Calculated properties

Formula, Symmetry, System, Method, Remark, Result
CH2CCH2* dissociation to CH2CCH* and H* on Mo/Si-terminated t-MoSi2(110), -, -, RPBE//rev-vdW-DF2, -, activation barrier from the adsorbed reactant 0.64 eV; energy of the transition state relative to the gas-phase reactant -0.74 eV
reactant complex of the gas-phase ligand exchange Al(CH3CH(CH3)O)(CH3)2 + Ga(CH3)3 → Al(CH3)3 + Ga(CH3CH(CH3)O)(CH3)2, -, 2S+1 = 1, r²SCAN-D4//ωB97X-D3(BJ), not checked against measurements, enthalpy at 298 K relative to the separated reactants -63.4 kJ/mol
a-InGaZnO (In:Ga:Zn = 1:1:2), -, "Zn atom (bonded to 4 O; 3.04 Å from the defect) at interstitial H (charge -1; as a hydroxyl; nearest metals Zn at 2.5 Å, Zn at 2.6 Å, Ga at 2.7 Å, In at 2.9 Å and Zn at 3.0 Å)", LAK on r²SCAN geometries, "such values missed their lab check; a learned potential made the glass; metals trap two of the electrons, and in HSE06 such forms are almost never as stable as charge +1; includes a lasting rearrangement of the glass", quadrupole coupling C_Q of ⁶⁷Zn -18.9 MHz
Al2O3/Si(001) interface, -, Al atom (bonded to 3 O at 1.73 to 1.84 Å and 1 Al at 2.46 Å; 1.6 Å from the defect's centre; 7.2 Å into the amorphous Al2O3 from the other interface) at an O vacancy (charge 0; 6.7 Å into the amorphous Al2O3 from the interface) in a stack, HSE, one small model of the interface; includes a wider rearrangement of the stack, intrinsic-atomic-orbital (IAO) charge of Al (ground state) 0.91 e
TaC, Fm-3m, "cadmium diffusion via vacancies, C-site substitutional–vacancy pair, vacancy also on the C site", r²SCAN, this method missed its lab check, activation energy of diffusion at a fixed vacancy concentration 3.00 eV
pristine Al(111) after an uptake of 1.2 F atoms nm⁻², -, "recoil ejection of AlF from the surface, whole AlF group kicked along the outward surface normal, 6 Al–Al bonds to the surface, group's Al atom 1.69 Å below the topmost atom, 0.83 nm² cell, 0 K", RPBE on r²SCAN geometries, the same calculation in r2SCAN missed its lab check on differences between elements' cohesive energies, frozen-atom removal energy (to take neutral AlF far away with every atom frozen) 1.75 eV
hydrogen outdiffusion at the rhodium (100) surface, -, "subsurface (up to 2.15 Å deep) → surface, most stable site of each, for the weakest-bound H at 10.4 atoms/nm² (6/cell), others still adsorbed", RPBE on rescaled rev-vdW-DF2 geometries, "not checked against measurements; the saddle leads to a state with another adatom moved; not the effective barrier, as the route passes a lower minimum that would trap the atom", energy of the saddle point relative to the starting site (without zero-point energy) 0.19 eV
TaN, P-6m2, I at a vacancy trap on the Ta sublattice, r²SCAN+rVV10 on rescaled r²SCAN geometries, "not checked against measurements; the small cell strains the interstitial, raising its energy", log10 of the vacancies per host atom needed to trap half of the I (100 °C) -145.9; log10 of the vacancies per host atom needed to trap half of the I (400 °C) -81.0; log10 of the vacancies per host atom needed to trap half of the I (800 °C) -50.9
interphase-boundary diffusion of Pd along coincidence-matched Ru(0001)/Ti-terminated TiN(111), -, "surface cell ratio 16:13, misorientation 13.9°, ε1 = 0.3% and ε2 = 0.3% in TiN", r²SCAN, this method missed its lab check; an idealized interface, migration barrier of the pair of substitutional Pd and a vacancy on Ru sites (along [2-1-10]) 2.40 eV; migration barrier of the pair of substitutional Pd and a vacancy on Ru sites (along [01-10]) 2.40 eV
CH3C(C)NC adsorbed on Al/Co-terminated CoAl(110) precovered with 2.2 I per nm², -, 0.91 nm² cell, rev-vdW-DF2, this method missed its lab check on clean surfaces; the program warned about an electronic state, change in adsorption energy from the clean surface (positive if weaker) -0.06 eV
amorphous ternary oxide containing gallium and zinc in a mole ratio of 1 to 5, -, "Zn atom (bonded to 4 O at 1.94 to 2.14 Å), pristine structure from quench run 6", HSE06 on r²SCAN geometries, such values missed their lab check; a learned potential made the glass, quadrupole coupling C_Q of ⁶⁷Zn -18.9 MHz
Cu, Fm-3m, "Rh randomly substituted for Cu, c = 12.0/100 per lattice site", GGA-PBEsol, -, density of states at the Fermi level 0.42 states/(eV atom)